When Sn3HfO8 (space group P-4m2) (at 2.5 GPa) is calculated with r2SCAN+SOC, the V/N is 13.5 Å3/atom.